Ga<sub>2</sub>PdIrCa (P4/nmm, #129), recoil-free γ-ray resonance absorption by iridium-193 by r2SCAN -> nuclear quadrupole splitting of Ir -1.81 mm/s, electric field gradient V<sub>zz</sub> at Ir -11.7 ×10²¹ V/m², quadrupole asymmetry parameter for iridium 0.00
CrRbCs<sub>2</sub>H<sub>6</sub> (Fm-3m, #225) by r2SCAN + SOC -> orbital moment μ<sub>L</sub> of Cr with magnetisation parallel to [1 1 −1] -0.019 μB, orbital moment μ<sub>L</sub> of Cr with magnetisation parallel to [1 −1 0] -0.019 μB
ε-SnAg<sub>3</sub> (Pmmn, #59), neutral Sn monovacancy, Sn-rich by r2SCAN (remark: ends as Ag on Sn's site, 4.2 Å from a vacancy of Ag) -> change in total magnetization 0.0 μB
Ag3IrBr2F6 (C2/m) by r2SCAN -> electric field gradient V<sub>zz</sub> at Ir 27.7 ×10²¹ V/m², quadrupole asymmetry parameter for iridium 0.56, magnitude of C<sub>Q</sub>(Ir) 546 MHz, position of the highest-frequency peak in the iridium NQR spectrum 287 MHz
K<sub>4</sub>B<sub>10</sub>O<sub>19</sub>H<sub>4</sub> (C2/c, #15), H monovacancy, site 8f at 0.17 0.09 0.85, in the growth that favours it most by r2SCAN with HSE06 band edges -> defect formation energy E^f for a mid-gap Fermi level 0.54 eV
anti-Ruddlesden-Popper Sr4Sb2O (I4/mmm) by HSE06 + SOC -> S (undoped, 600 K) -341 μV K⁻¹
2D heterostructure molybdenum diselenide/bismuth tellurochloride by r2SCAN+rVV10 with HSE06 band edges (remark: unreliable, as it has next to no gap) -> CBO (MoSe<sub>2</sub> − BiTeCl) 1.974 eV
Au<sub>6</sub>Cs<sub>4</sub>S<sub>5</sub> (P31m, #157) by r2SCAN+rVV10 -> electric field gradient V<sub>zz</sub> at Au -54.0 ×10²¹ V/m², quadrupole asymmetry parameter for gold 0.08, magnitude of C<sub>Q</sub>(Au) 714 MHz, position of the highest-frequency peak in the gold NQR spectrum 357 MHz
Y3Sc (Pmm2) by r2SCAN -> electron count per formula unit in the interstitial region 0.17
V5Cr3 (P4/mmm) by r2SCAN -> bulk modulus B<sub>0</sub> 167 GPa
strontium metavanadate (SrV<sub>2</sub>O<sub>6</sub>) (C2/m, #12), Cr incorporated on the vanadium sublattice by r2SCAN with HSE06 band edges (remark: The perfect crystal gains by a distortion that a defect or a carrier set off in another calculation, so it is probably unstable at 0 K, and these numbers are for the undistorted form) -> donor level (+1/0) above E<sub>v</sub> 2.02 eV, donor level (+1/0) below E<sub>c</sub> 1.97 eV
C15 HfCo2 (Fd-3m) by r2SCAN -> spin wave stiffness D 447 meV Å², A<sub>exch</sub> 8.9 pJ/m
hexagonal CaAgP(10-10) contacted by rhombohedral nickel subsulfide (10-11) by r2SCAN+rVV10 with HSE06 band edges (remark: this method failed a lab check: a barrier's change between two metals on one substrate) -> n-type Schottky barrier height 0.30 eV, p-type Schottky barrier height -0.16 eV
Pt<sub>3</sub>Rh<sub>12</sub>Cr (P4/mmm, #123) by r2SCAN + SOC -> orbital contribution to the Cr magnetic moment with spins oriented along the c axis 0.020 μB, orbital magnetic moment of chromium with spins along the a axis 0.016 μB
AuAgMg<sub>6</sub> (P-6m2, #187) by r2SCAN -> electric field gradient V<sub>zz</sub> at Au -6.05 ×10²¹ V/m², quadrupole asymmetry parameter for gold 0.00, magnitude of C<sub>Q</sub>(Au) 80.0 MHz, position of the highest-frequency peak in the gold NQR spectrum 40.0 MHz
orthorhombic Sr2Si (Pnma) by r2SCAN + SOC (remark: The undoped crystal's own electrons and holes change the coefficient by 10 μV/K or more up to 10¹⁸ per cm³ at 600 K and up to 10¹⁹ at 900 K, and the second set's often at heavier doping and lower temperature too. Those values, of which some even have their sign reversed, hang on the gap, and on giving electrons and holes the same relaxation time. r2SCAN usually makes a gap too narrow) -> S<sub>c</sub> (undoped, 300 K) -660 μV K⁻¹